Relaxed structures from a DFT study of Ge on P's site at the In core of the 90° Shockley partial in InP (F-43m)

They can include metastable forms and reference structures, such as a clean host or a free molecule. Learned potentials proposed many of the starting structures, and made any amorphous part.

The defect in the dipole's cell (GeIn288P287, charge -1), relaxed in r2SCAN:
576
Lattice="20.4103 -20.5032 0.021 22.9027 20.5032 -0.0398 0 0 16.707" pbc="T T T"
P 11.417 -10.669 0.023
P 21.137 -7.262 0.003
P 28.301 -7.264 0.002
In 8.938 -6.367 0.018
In 23.545 -6.398 0.001
In 30.701 -6.434 0.023
P 30.781 -3.866 0.009
P 37.692 -3.931 -0.001
P 8.869 -3.827 0.018
P 23.696 -3.836 -0.004
In 3.969 -2.973 0.004
In 18.927 -2.986 -0.002
In 1.109 0.424 -0.002
In 8.183 0.39 0.036
P 36.875 2.935 -0.007
P 22.069 2.988 -0.011
In 17.364 3.897 -0.007
In 24.483 3.864 -0.013
P 17.443 6.444 0.005
P 24.596 6.418 -0.006
P 31.883 6.361 0.039
In 19.831 7.282 -0.005
In 27.015 7.263 0
In 34.307 7.255 -0.007
P 12.645 9.788 -0.014
P 19.843 9.834 0.003
P 27.047 9.821 -0.006
In 15.039 10.621 0.031
In 22.238 10.695 -0.01
In 29.466 10.679 0.008
P 29.43 13.233 -0.015
P 22.185 13.253 -0.016
In 17.391 14.023 -0.004
In 24.59 14.108 -0.022
In 19.639 17.492 -0.032
P 3.529 -0.437 0.056
In 31.866 3.783 0.113
P 15.005 13.172 0.087
In 14.481 0.592 0.226
In 33.183 -3.089 0.287
P 33.93 -0.618 0.901
In 11.991 0.609 1.569
P 36.002 -0.63 1.742
P 12.777 -3.756 1.947
In 12.684 -6.316 2.044
P 30.052 -0.498 2.006
In 25.387 0.447 1.99
In 40.845 0.446 2.038
P 11.438 3.084 2.038
In 6.753 3.899 2.029
In 13.8 3.954 2.048
In 9.064 7.277 2.023
In 23.227 17.513 2.048
P 22.836 20.058 2.043
P 17.621 -17.509 2.088
In 20.034 -16.65 2.093
P 19.911 -14.095 2.092
P 27.077 -14.055 2.069
In 15.031 -13.268 2.098
In 22.319 -13.242 2.09
P 15.038 -10.692 2.095
P 22.284 -10.684 2.088
P 29.446 -10.68 2.076
In 31.856 -9.903 2.087
In 10.216 -9.759 2.117
In 17.464 -9.825 2.096
In 24.683 -9.82 2.089
P 31.843 -7.362 2.093
P 17.518 -7.259 2.101
P 24.72 -7.264 2.087
P 10.234 -7.18 2.101
In 19.943 -6.403 2.093
In 27.119 -6.421 2.085
P 27.227 -3.862 2.076
P 5.224 -3.813 2.105
P 20.101 -3.843 2.098
In 36.514 -3.143 2.101
In 22.522 -2.966 2.08
In 29.623 -3.039 2.094
In 7.656 -2.904 2.123
In 15.284 -2.94 2.068
P 15.907 -0.452 2.115
P 22.949 -0.426 2.055
In 4.763 0.428 2.136
In 18.274 0.418 2.108
P 4.385 2.979 2.072
P 18.503 2.979 2.08
P 25.709 2.994 2.062
In 35.544 3.722 2.08
In 28.162 3.826 2.072
In 20.893 3.851 2.082
P 35.507 6.317 2.069
P 21.004 6.41 2.086
P 28.243 6.393 2.081
P 13.847 6.489 2.082
In 30.676 7.243 2.132
In 16.249 7.268 2.093
In 23.403 7.28 2.084
P 16.248 9.814 2.116
P 23.436 9.839 2.082
P 30.707 9.821 2.096
In 18.638 10.664 2.093
In 25.847 10.7 2.081
P 18.587 13.217 2.094
P 25.811 13.26 2.072
In 20.973 14.087 2.075
In 28.229 14.133 2.074
P 20.838 16.643 2.057
In 34.224 -6.543 2.222
P 7.196 -0.375 2.258
P 33.033 2.885 2.251
P 34.166 -4.004 2.408
In 32.353 0.417 2.651
P 12.363 -0.42 3.917
In 28.831 0.43 4.038
In 37.081 0.426 3.991
In 11.659 -2.884 4.084
P 26.448 -0.437 4.129
P 39.558 -0.44 4.054
P 14.93 2.974 4.123
P 36.846 2.969 4.149
P 7.876 3.111 4.14
In 39.287 3.836 4.13
In 10.264 3.959 4.119
P 10.25 6.5 4.126
P 24.437 16.649 4.142
In 19.638 17.525 4.133
P 21.222 -17.519 4.181
In 23.626 -16.661 4.182
P 16.276 -14.108 4.18
P 23.503 -14.105 4.18
In 18.697 -13.248 4.179
In 25.899 -13.249 4.173
P 11.422 -10.682 4.196
P 18.677 -10.689 4.178
P 25.85 -10.695 4.176
In 28.248 -9.873 4.168
In 13.839 -9.777 4.179
In 21.09 -9.831 4.177
P 21.14 -7.272 4.176
P 28.247 -7.329 4.174
P 13.87 -7.2 4.164
In 30.659 -6.595 4.187
In 16.315 -6.369 4.188
In 23.543 -6.4 4.172
In 9.038 -6.225 4.189
P 30.642 -4.07 4.166
P 37.702 -3.904 4.204
P 16.442 -3.808 4.197
P 23.688 -3.844 4.167
P 9.072 -3.621 4.194
In 3.942 -2.987 4.181
In 18.902 -2.964 4.181
In 26.091 -2.983 4.162
P 3.517 -0.449 4.18
P 19.373 -0.434 4.233
In 1.121 0.433 4.155
In 14.754 0.398 4.206
In 21.798 0.438 4.177
P 29.357 2.949 4.183
P 22.09 2.99 4.164
In 17.314 3.829 4.165
In 24.504 3.859 4.154
P 17.41 6.39 4.181
P 24.618 6.422 4.165
P 31.879 6.352 4.244
In 19.803 7.249 4.173
In 34.31 7.238 4.165
In 12.651 7.289 4.169
In 27.036 7.285 4.166
P 12.64 9.831 4.175
P 19.829 9.806 4.177
P 27.083 9.854 4.164
In 15.049 10.613 4.212
In 22.223 10.678 4.171
In 29.505 10.741 4.174
P 22.174 13.235 4.164
P 29.513 13.32 4.157
In 17.393 14.042 4.188
In 24.577 14.095 4.157
In 31.849 3.774 4.333
P 15.026 13.153 4.265
In 8.361 0.586 4.356
In 32.928 -3.127 4.488
P 32.255 -0.637 5.126
In 10.84 0.588 5.659
P 30.177 -0.63 5.948
P 36.117 -0.504 6.136
In 40.811 0.43 6.147
In 29.584 -3.124 6.238
In 25.364 0.463 6.248
P 11.424 3.042 6.179
In 13.817 3.852 6.224
In 28.13 3.859 6.245
P 13.832 6.413 6.239
In 9.059 7.283 6.226
P 25.806 13.246 6.243
In 20.972 14.093 6.248
In 28.223 14.113 6.239
P 20.832 16.652 6.225
In 23.223 17.522 6.226
P 22.836 20.07 6.195
P 17.596 -17.521 6.261
In 20.016 -16.663 6.267
P 19.9 -14.105 6.27
P 27.077 -14.065 6.275
In 22.309 -13.251 6.268
In 15.074 -13.227 6.27
P 15.057 -10.664 6.261
P 22.276 -10.692 6.268
P 29.445 -10.672 6.263
In 31.851 -9.879 6.289
In 10.221 -9.759 6.281
In 17.482 -9.816 6.266
In 24.673 -9.827 6.26
P 17.535 -7.258 6.261
P 24.706 -7.272 6.264
P 31.843 -7.337 6.3
P 10.234 -7.175 6.279
In 19.956 -6.403 6.264
In 27.107 -6.447 6.264
In 12.677 -6.298 6.268
P 27.191 -3.893 6.261
P 5.206 -3.838 6.262
P 20.111 -3.848 6.258
P 12.749 -3.717 6.274
In 36.506 -3.051 6.276
In 22.53 -2.974 6.259
In 7.622 -2.911 6.26
In 15.255 -2.914 6.305
P 6.995 -0.424 6.306
P 22.962 -0.436 6.263
In 4.624 0.422 6.291
In 18.143 0.429 6.313
P 4.379 2.983 6.256
P 18.492 2.978 6.257
P 25.692 3.007 6.254
In 20.893 3.841 6.25
In 35.636 3.844 6.279
In 6.756 3.884 6.255
P 21.003 6.403 6.259
P 28.235 6.418 6.263
P 35.557 6.403 6.255
In 16.227 7.241 6.27
In 23.405 7.27 6.252
In 30.666 7.273 6.307
P 16.24 9.792 6.297
P 23.436 9.83 6.256
P 30.704 9.844 6.27
In 18.633 10.645 6.266
In 25.848 10.687 6.252
P 18.592 13.198 6.266
In 34.235 -6.532 6.368
P 15.693 -0.381 6.426
P 33.216 2.94 6.432
P 34.189 -3.988 6.486
In 33.84 0.464 6.823
P 10.556 -0.441 8.025
In 29.131 0.438 8.192
In 37.353 0.402 8.169
In 25.89 -13.2 8.346
P 25.868 -10.649 8.349
In 28.271 -9.814 8.347
P 13.899 -7.233 8.331
In 26.103 -2.957 8.344
In 11.275 -2.904 8.264
P 39.736 -0.457 8.279
P 26.647 -0.43 8.262
In 21.777 0.442 8.333
P 36.874 2.934 8.346
P 7.927 2.986 8.325
P 22.077 2.992 8.344
P 29.392 2.979 8.312
P 15.005 3.11 8.335
In 39.291 3.849 8.324
In 10.289 3.894 8.278
In 17.379 3.9 8.348
In 24.49 3.868 8.341
P 10.248 6.445 8.303
P 24.602 6.423 8.348
In 12.652 7.244 8.327
In 19.832 7.282 8.349
In 34.308 7.256 8.347
P 12.645 9.789 8.34
P 27.056 9.831 8.348
In 22.238 10.695 8.344
P 22.185 13.252 8.338
P 29.443 13.252 8.339
In 17.39 14.022 8.35
In 24.591 14.108 8.332
P 24.457 16.663 8.314
In 19.638 17.491 8.322
P 21.214 -17.522 8.356
In 23.615 -16.661 8.361
P 16.281 -14.098 8.362
P 23.506 -14.099 8.356
In 18.701 -13.239 8.361
P 11.418 -10.665 8.377
P 18.677 -10.679 8.36
In 13.846 -9.8 8.354
In 21.091 -9.823 8.357
P 21.14 -7.262 8.358
P 28.3 -7.259 8.355
In 8.955 -6.358 8.371
In 16.338 -6.395 8.353
In 23.547 -6.396 8.355
In 30.7 -6.432 8.376
P 30.78 -3.864 8.362
P 37.691 -3.933 8.352
P 8.852 -3.806 8.37
P 16.49 -3.843 8.351
P 23.698 -3.835 8.351
In 3.969 -2.974 8.36
In 18.933 -2.986 8.353
P 19.38 -0.453 8.352
P 3.528 -0.438 8.414
In 1.105 0.425 8.352
In 8.169 0.406 8.391
P 17.443 6.445 8.358
P 31.884 6.364 8.393
In 27.022 7.271 8.354
P 19.843 9.834 8.357
In 15.039 10.621 8.385
In 29.476 10.692 8.362
P 15.004 13.172 8.441
In 14.552 0.593 8.537
In 31.866 3.785 8.467
In 33.183 -3.089 8.641
P 33.929 -0.618 9.255
In 12.057 0.594 9.784
P 36.001 -0.631 10.096
P 12.755 -3.72 10.289
In 25.391 0.448 10.346
P 17.621 -17.51 10.442
In 20.034 -16.65 10.447
P 19.911 -14.096 10.446
P 27.075 -14.055 10.418
In 15.032 -13.271 10.45
In 22.319 -13.242 10.445
P 15.041 -10.695 10.444
P 22.285 -10.684 10.442
P 29.443 -10.672 10.429
In 31.855 -9.902 10.441
In 17.466 -9.825 10.449
In 24.683 -9.82 10.443
P 31.843 -7.361 10.446
P 24.72 -7.264 10.441
In 19.946 -6.404 10.447
In 27.119 -6.42 10.441
In 12.677 -6.295 10.385
P 27.228 -3.861 10.431
In 22.525 -2.965 10.435
In 29.623 -3.038 10.448
In 15.279 -2.924 10.415
P 30.052 -0.497 10.36
P 22.953 -0.425 10.417
In 40.841 0.446 10.389
P 4.387 2.977 10.423
P 11.424 3.037 10.363
P 18.508 2.983 10.437
P 25.711 2.995 10.417
In 35.543 3.722 10.433
In 28.164 3.828 10.427
In 6.752 3.898 10.39
In 13.785 3.935 10.402
In 20.898 3.854 10.437
P 35.508 6.317 10.422
P 21.007 6.412 10.439
P 28.245 6.395 10.436
P 13.838 6.473 10.435
In 9.057 7.288 10.381
In 16.242 7.258 10.447
In 23.405 7.282 10.438
P 23.439 9.841 10.436
In 18.634 10.659 10.447
In 25.849 10.703 10.435
P 18.585 13.213 10.447
P 25.815 13.263 10.425
In 20.971 14.085 10.429
In 28.233 14.135 10.433
P 20.837 16.641 10.41
In 23.227 17.511 10.403
P 22.829 20.055 10.393
In 10.218 -9.755 10.471
P 17.521 -7.259 10.455
P 10.233 -7.172 10.459
P 5.225 -3.811 10.461
P 20.104 -3.844 10.453
In 36.513 -3.143 10.455
In 7.652 -2.903 10.502
P 15.909 -0.437 10.469
In 4.779 0.428 10.482
In 18.279 0.424 10.461
In 30.678 7.246 10.486
P 16.244 9.806 10.469
P 30.708 9.826 10.451
In 34.224 -6.543 10.576
P 7.229 -0.369 10.608
P 33.033 2.885 10.604
P 34.165 -4.004 10.762
In 32.353 0.417 11.005
P 12.324 -0.414 12.158
In 37.082 0.425 12.345
P 39.559 -0.44 12.408
In 28.832 0.43 12.393
P 21.223 -17.519 12.533
In 23.628 -16.662 12.537
P 16.276 -14.108 12.533
P 23.504 -14.106 12.532
In 25.9 -13.251 12.527
In 18.697 -13.249 12.533
P 11.422 -10.681 12.548
P 18.677 -10.689 12.532
P 25.851 -10.696 12.528
In 28.249 -9.874 12.526
In 13.839 -9.776 12.521
In 21.091 -9.832 12.531
P 21.141 -7.273 12.53
P 28.247 -7.33 12.529
P 13.869 -7.2 12.496
In 30.659 -6.595 12.541
In 16.312 -6.363 12.536
In 23.544 -6.402 12.527
P 30.642 -4.07 12.52
P 16.437 -3.8 12.544
P 23.688 -3.845 12.522
In 3.944 -2.986 12.543
In 18.899 -2.963 12.532
In 26.091 -2.984 12.516
In 11.657 -2.875 12.459
P 3.517 -0.449 12.516
P 26.449 -0.437 12.486
In 1.122 0.433 12.497
In 14.71 0.393 12.549
In 21.786 0.437 12.533
P 29.357 2.949 12.537
P 14.921 2.971 12.476
P 22.087 2.988 12.52
P 36.847 2.969 12.502
P 7.866 3.106 12.495
In 17.306 3.826 12.518
In 39.288 3.836 12.483
In 10.252 3.945 12.455
In 24.502 3.858 12.509
P 17.407 6.388 12.534
P 24.617 6.421 12.518
P 10.248 6.491 12.467
In 19.8 7.247 12.526
In 34.31 7.239 12.517
In 12.648 7.286 12.522
In 27.035 7.285 12.52
P 12.639 9.829 12.527
P 19.828 9.804 12.53
P 27.082 9.853 12.519
In 22.222 10.677 12.524
In 29.505 10.741 12.531
P 22.174 13.234 12.516
P 29.513 13.32 12.515
In 17.393 14.042 12.541
In 24.577 14.095 12.511
P 24.439 16.649 12.495
In 19.638 17.525 12.486
In 9.037 -6.223 12.555
P 37.702 -3.905 12.557
P 9.072 -3.621 12.56
P 19.358 -0.431 12.594
P 31.88 6.352 12.597
In 15.048 10.61 12.565
P 15.026 13.152 12.618
In 8.409 0.583 12.727
In 31.85 3.775 12.687
In 32.928 -3.127 12.841
P 32.256 -0.637 13.48
In 10.905 0.575 14.005
P 30.178 -0.631 14.303
P 36.119 -0.503 14.491
In 40.816 0.43 14.499
P 11.424 3.059 14.507
P 22.842 20.072 14.544
P 17.597 -17.52 14.615
In 20.018 -16.663 14.62
P 19.901 -14.105 14.624
P 27.078 -14.062 14.627
In 22.311 -13.253 14.623
In 15.073 -13.225 14.622
P 15.054 -10.661 14.61
P 22.276 -10.693 14.622
P 29.447 -10.682 14.616
In 31.851 -9.881 14.643
In 10.218 -9.762 14.635
In 17.479 -9.814 14.618
In 24.674 -9.829 14.614
P 17.531 -7.256 14.611
P 24.706 -7.274 14.618
P 10.233 -7.182 14.636
In 19.952 -6.403 14.616
In 27.107 -6.449 14.619
In 12.682 -6.315 14.608
P 27.192 -3.895 14.616
P 5.212 -3.837 14.619
P 12.76 -3.751 14.618
P 20.107 -3.848 14.61
In 29.584 -3.125 14.592
In 36.506 -3.051 14.629
In 22.527 -2.975 14.612
In 7.632 -2.895 14.64
P 6.982 -0.417 14.645
P 22.955 -0.437 14.616
In 4.622 0.42 14.631
In 25.358 0.461 14.601
P 4.377 2.982 14.609
P 18.479 2.972 14.611
P 25.689 3.005 14.608
In 20.882 3.837 14.603
In 35.636 3.845 14.632
In 6.755 3.887 14.614
In 13.809 3.863 14.575
In 28.128 3.857 14.598
P 13.835 6.422 14.591
P 20.998 6.399 14.612
P 28.233 6.415 14.616
P 35.556 6.403 14.608
In 16.228 7.244 14.625
In 9.066 7.269 14.579
In 23.4 7.267 14.605
P 23.433 9.827 14.609
P 30.702 9.839 14.624
In 18.634 10.647 14.619
In 25.845 10.686 14.606
P 18.593 13.2 14.619
P 25.803 13.244 14.596
In 20.973 14.094 14.602
In 28.219 14.115 14.597
P 20.833 16.653 14.578
In 23.224 17.523 14.58
P 31.843 -7.339 14.653
In 34.235 -6.533 14.721
In 15.243 -2.914 14.655
In 18.094 0.425 14.665
In 30.664 7.269 14.66
P 16.242 9.796 14.651
P 34.19 -3.988 14.839
P 15.633 -0.372 14.788
P 33.217 2.94 14.786
In 33.842 0.464 15.177
Ge 10.606 -0.431 16.393
In 29.129 0.436 16.545
In 37.357 0.403 16.523
In 11.317 -2.903 16.63
P 39.741 -0.456 16.632
P 26.645 -0.431 16.614
In 10.285 3.86 16.63
P 21.214 -17.523 16.71
In 23.615 -16.662 16.714
P 16.28 -14.095 16.715
P 23.508 -14.1 16.711
In 18.701 -13.239 16.714
In 25.894 -13.202 16.7
P 18.674 -10.678 16.712
P 25.87 -10.65 16.704
In 13.846 -9.803 16.707
In 21.089 -9.823 16.71
In 28.275 -9.821 16.7
P 13.897 -7.24 16.683
In 16.333 -6.396 16.705
P 16.488 -3.844 16.7
In 26.101 -2.959 16.697
P 19.36 -0.452 16.696
In 21.761 0.44 16.682
P 7.912 2.979 16.68
P 29.391 2.977 16.665
P 14.993 3.103 16.684
In 39.291 3.851 16.677
P 10.251 6.424 16.656
In 12.648 7.241 16.68
P 24.456 16.664 16.668
